- methyl-functionalized amorphous SiO2 (model of SiOCH) with 2.8 Si-CH3/nm² and 1.4 OH/nm², reaction C4H11O3Si* + H* → C4H10 + H2O3Si* at a full inhibitor layer of butyltrihydroxysilane (bound by Si(nBu)(OH)3 → SiC4H11O3* + H*; 2.8 per nm²), 1.45 nm² supercell: r²SCAN+rVV10 (remark: one patch of a glass that a learned potential made; the slab may have a lower form) dTS(H–C) of the bond formed in the reaction 1.36 angstrom, dTS(Si–C) of the bond cleaved in the reaction 2.13 angstrom, dTS(O–H) of the bond cleaved in the reaction 1.26 angstrom, lower bound on the saddle-point imaginary frequency 1195 1/cm, ΔE_ZPE‡ -0.13 eV